Simulation summary

AlN(10-10)/SrSe(100) heterojunction / r2SCAN+rVV10 with HSE06 band edges / valence band offset ΔE_v (positive if lower in SrSe) -1.20 eV / conduction band offset ΔE_c (positive if lower in SrSe) 1.51 eV
BaO(100) on Ca3WO6(10-1) / r2SCAN+rVV10 / separation work 0.782 J/m² / shortest nearest-neighbor distance across the interface 2.29 Å / interface dipole (ID) -2.11 eV
NaSi5N7 in P6_3mc / DFT-r2SCAN / formation enthalpy -1.03 eV atom⁻¹
P63/mmc CuAlO2(11-20) on C2/c SnNb2O6(100) / r2SCAN+rVV10 with HSE06 band edges / valence band offset ΔE_v (positive if lower in SnNb2O6) 0.592 eV / conduction band offset ΔE_c (positive if lower in SnNb2O6) 1.61 eV
P-3m1 BaMg2Bi2(10-11) on I-42d CuBS2(110) / r2SCAN+rVV10 with HSE06 band edges / valence band offset ΔE_v (positive if lower in CuBS2) 2.54 eV / conduction band offset ΔE_c (positive if lower in CuBS2) 0.370 eV
PbF2(111) on CuSbS2(001) / r2SCAN+rVV10 / separation work 0.500 J/m² / shortest nearest-neighbor distance across the interface 2.01 Å / interface dipole (ID) -0.256 eV
IrO2(110) on NaBr(100) / r2SCAN+rVV10 / shortest nearest-neighbor distance across the interface 2.28 Å / interface dipole (ID) 1.64 eV
monoclinic Al2O3(100) on tetragonal BaTiO3(100) / r2SCAN+rVV10 / separation work 1.98 J/m² / shortest nearest-neighbor distance across the interface 1.96 Å / interface dipole (ID) 0.575 eV
MgAl2O4(110)/AlGaAs2(100) [zincblende (110)] heterojunction, lattice match 2 / r2SCAN+rVV10 with HSE06 band edges / valence band offset ΔE_v (positive if lower in AlGaAs2) -4.12 eV / conduction band offset ΔE_c (positive if lower in AlGaAs2) 1.40 eV
ZnGa2GeP4 in I-4 / DFT-r2SCAN / compression modulus 86 GPa
ScZrTiRu3 in P4mm / DFT-r2SCAN / magnetization M 0.00 μ_B/atom
Al(100) on MnPt(001) / r2SCAN+rVV10 / separation work 5.23 J/m² / shortest nearest-neighbor distance across the interface 2.61 Å / contact potential difference -0.866 eV
In(110) on YSF(0001) / r2SCAN+rVV10 (remark: this method failed a lab check: work of separation) / separation work 0.381 J/m²
Fd-3m La2Zr2O7(110) on I-42d AgAlS2(110) / r2SCAN+rVV10 / separation work 0.656 J/m² / shortest nearest-neighbor distance across the interface 1.74 Å / interface dipole (ID) -1.58 eV
In0.8125Ga0.1875As0.6875P0.3125/In0.875Ga0.125As0.625P0.375 heterojunction on a (001) InP substrate / HSE06 with spin–orbit coupling / conduction band offset ΔE_c (positive if lower in In0.8125Ga0.1875As0.6875P0.3125) -0.0188 eV / valence band offset ΔE_v (positive if lower in In0.875Ga0.125As0.625P0.375) 0.0192 eV / theoretical bandgap of In0.8125Ga0.1875As0.6875P0.3125 0.728 eV / theoretical bandgap of In0.875Ga0.125As0.625P0.375 0.729 eV
YH2(111)/BeO(11-20) / r2SCAN+rVV10 with HSE06 band edges (remark: this method failed a lab check: a barrier's change between two metals on one substrate) / φ_Bn 4.17 eV / φ_Bp 5.42 eV
V(110) coating on MgF2(101) / r2SCAN+rVV10 with HSE06 band edges / φ_Bn 2.82 eV
R-3m Cs2O(10-14) on Pm-3m CsPbCl3(100) / r2SCAN+rVV10 / separation work 0.767 J/m² / shortest nearest-neighbor distance across the interface 2.09 Å / interface dipole (ID) -1.72 eV
Re(0001) coating on LaInO3(001) / r2SCAN+rVV10 / equilibrium interfacial distance d_0 1.19 Å
Rh(111) coating on TiN(001) / r2SCAN+rVV10 / ideal work of separation (W_sep) 3.06 J/m² / W_adh (upper limit 2 × metal surface energy) 3.06 J/m² / contact angle (CA) 81.6 ° / equilibrium interfacial distance d_0 2.18 Å
In(101) on CuAlS2(101) / r2SCAN+rVV10 / shortest nearest-neighbor distance across the interface 2.61 Å / interface dipole (ID) -0.557 eV
Cu2Mg11S12 in P-3m1 / DD-r2SCANH with spin-orbit coupling / minimum direct energy gap less the fundamental gap with the dielectric-dependent hybrid DD-r²SCANH 0.00 eV
Pd(100) on Pd20Te7(01-12) / r2SCAN+rVV10 / separation work 2.84 J/m² / shortest nearest-neighbor distance across the interface 2.47 Å / contact potential difference 0.464 eV
Al(100) on BaSrTi2O6(110) [perovskite (100)] / r2SCAN+rVV10 / shortest nearest-neighbor distance across the interface 1.91 Å / interface dipole (ID) 0.122 eV
P63/mmc Nb2AlC(10-10) on R-3m BaTiF6(11-20) / r2SCAN+rVV10 / shortest nearest-neighbor distance across the interface 2.15 Å / interface dipole (ID) -0.489 eV
Fm-3m LaN(100) on Pn-3m SiC2N4(110) / r2SCAN+rVV10 with HSE06 band edges / valence band offset ΔE_v (positive if lower in SiC2N4) 1.55 eV / conduction band offset ΔE_c (positive if lower in SiC2N4) -3.37 eV
AgNbO3/LaScO3 heterojunction on a (001) GdScO3 substrate / a dielectric-dependent hybrid with spin–orbit coupling (remark: this method failed a lab check: barrier for electrons) / conduction band offset ΔE_c (positive if lower in AgNbO3) 3.13 eV
BaTe(100) on Rb2Te(110), lattice match 2 / r2SCAN+rVV10 / separation work 0.322 J/m² / shortest nearest-neighbor distance across the interface 3.51 Å / interface dipole (ID) 0.422 eV
Au(111) on Sr2B2O5(001) / r2SCAN+rVV10 (remark: this method failed a lab check: work of separation) / separation work 0.663 J/m²
GaP(100)/MgSe(100) heterojunction / r2SCAN+rVV10 with HSE06 band edges / valence band offset ΔE_v (positive if lower in MgSe) 0.872 eV / conduction band offset ΔE_c (positive if lower in MgSe) 0.547 eV
cubic La(100) on rhombohedral Al2O3(11-23) / r2SCAN+rVV10 (remark: this method failed a lab check: work of separation) / separation work 2.14 J/m²
ZnO(0001)A/hexagonal MoS2(0001) heterojunction / r2SCAN+rVV10 with HSE06 band edges / valence band offset ΔE_v (positive if lower in MoS2) -0.0643 eV / conduction band offset ΔE_c (positive if lower in MoS2) 1.01 eV